| Compound | System | Method | Remark | E − E(P63mc, form 1) [meV per atom] |
|---|---|---|---|---|
| rock-salt silicon carbide | - | PBE | doubtful: it includes the strain energy of another functional's geometry | 741.0 |
| 4H-zinc sulphide | P63mc (form 2) before relaxation | Stillinger-Weber (force field) | - | -0.01 |